r²SCAN gives Sn3Y5 [P63/mcm] a magnetisation of 0.02 T, a size of the spin polarisation at Fermi level of 1 % and a lead of parallel spins over the best other order of 0.0 meV per magnetic atom.